Compound; System; Method; Remark; Result
non-crystalline HfO2 with 6.7 surface OH groups per square nanometer; "reaction [C8H17O3P]H* + HfCp(NMe2)3 → [C8H17O3P]Hf(C5H5)(NMe2)2* + HNMe2 (HfCp(NMe2)3 = (cyclopentadienyl)tris(dimethylamido)hafnium) at a full inhibitor layer of octylphosphonic acid (bound by OctPO3H2 + OH* → PC8H17O3* + H* + H2O; 5.0 per nm²), 1.19 nm² cell"; HSE06-D3(BJ)//r2SCAN+rVV10; "not checked against measurements; from a constrained structure, not a true saddle; one patch of a glass that a learned potential made; the reference layer relaxed to a lower form"; "transition-state energy relative to the separated reactants 7.40 eV; ΔE‡ (from the adsorbed state) 8.01 eV"
clean W(110); "reaction Hf(NMe2)4 → Hf(NMe2)3* + NMe2* (Hf(NMe2)4 = tetrakis(dimethylamido)hafnium) at a full inhibitor layer of tris(dimethylamino)(methyl)silane (bound by SiMe(NMe2)3 → SiC5H15N2* + C2H6N*; 1.3 per nm²), 1.48 nm² cell"; r2SCAN+rVV10; "not checked against measurements; the inhibitors move aside, over an unknown barrier"; "transition-state energy relative to the separated reactants 1.84 eV; ΔE‡ (from the adsorbed state) 2.77 eV; ETS(inhibited) − ETS(uninhibited), each at its best site 5.42 eV; ΔE_rxn (separated reactants → adsorbed products) 1.18 eV"
clean Ru(0001); "reaction Hf(NMe2)4 → Hf(NMe2)3* + NMe2* (Hf(NMe2)4 = tetrakis(dimethylamido)hafnium) at a full inhibitor layer of 1-octanethiol (bound by OctSH → C8H17S* + ½ H2; 5.7 per nm²), 1.57 nm² cell"; optB88-vdW//r2SCAN+rVV10; "not checked against measurements; from a constrained structure, not a true saddle"; "transition-state energy relative to the separated reactants 9.87 eV; ΔE‡ (from the adsorbed state) 10.57 eV; ETS(inhibited) − ETS(uninhibited), each at its best site 12.43 eV"
clean Cu(111); "reaction CoCp(CO)2 → Co(CO)2* + C5H5* (CoCp(CO)2 = dicarbonyl(cyclopentadienyl)cobalt) at a full inhibitor layer of butanethiol (bound by BuSH → C4H9S* + ½ H2; 6.1 per nm²), 1.48 nm² cell"; r2SCAN+rVV10; "not checked against measurements; a structure isn't fully relaxed; from a constrained structure, not a true saddle; the inhibitors move aside, over an unknown barrier"; "transition-state energy relative to the separated reactants 5.86 eV; ΔE‡ (from the adsorbed state) 6.23 eV; ETS(inhibited) − ETS(uninhibited), each at its best site 6.60 eV"